Compound	System	Functional	Remark	Result
bare Ru(0001) slab	reaction Co(CO)3(NO) → Co(CO)2(NO)* + CO* at a full inhibitor layer of (dimethylamino)trimethylsilane (bound by SiMe3(NMe2) → SiC5H14N* + ½ H2; 1.9 per nm²), A = 1.57 nm² per cell	r²SCAN+rVV10	the inhibitors move aside, over an unknown barrier	reacting Co-C distance at the transition state 2.60 Å; reacting Co-Ru distance at the transition state 2.58 Å; reacting C-Ru distance at the transition state 2.04 Å
bare Cu(111) slab	reaction Ru(EtCp)2 → Ru(EtCp)* + EtCp* (Ru(EtCp)2 = bis(ethylcyclopentadienyl)ruthenium) at a full inhibitor layer of imidazole (bound by imidazole → C3H3N2* + ½ H2; 6.1 per nm²), less one molecule per cell,, A = 1.48 nm² per cell	rev-vdW-DF2//r²SCAN+rVV10	not checked against measurements; a surface atom is drawn up, over an unknown barrier; from a constrained structure, not a true saddle; its electronic state is in doubt	transition-state energy (relative to the separated reactants) 3.88 eV; activation barrier (from the adsorbed state) 4.49 eV
amorphous HfO2 surface with an OH density of 6.7 nm⁻²	reaction C2H3O2* + H2O → AcOH + OH* at a full inhibitor layer of acetic acid (bound by AcOH + OH* → C2H3O2* + H2O; 6.7 per nm²), A = 1.19 nm² per cell	optB88-vdW//r²SCAN+rVV10	r2SCAN+rVV10 missed its lab check on layers' densities and losses; one patch of a glass that a learned potential made	reaction energy (from the separated reactants to the adsorbed products) 0.25 eV; reaction energy (from the separated reactants to the separated products) 1.02 eV; desorption energy of the gaseous product 0.77 eV
bare W(110) slab	reaction Hf(NMe2)4 → C8H23HfN4* + H* (by C-H scission; Hf(NMe2)4 = tetrakis(dimethylamido)hafnium) at a full inhibitor layer of 1-octanethiol (bound by OctSH → C8H17S* + ½ H2; 6.1 per nm²), less one molecule per cell,, at a gas pressure of 10 Pa, in a 1.48 nm² simulation cell	transition-state theory on r²SCAN+rVV10	not checked against measurements; from a constrained structure, not a true saddle; the final products' energy is unknown; the inhibitors move aside, over an unknown barrier; with estimated vibrations	log10 of the net rate per site in s⁻¹, ignoring competing reactions (150 °C) -58.5; log10 of the net rate per site in s⁻¹, ignoring competing reactions (250 °C) -48.6; log10 of the net rate per site in s⁻¹, ignoring competing reactions (350 °C) -41.9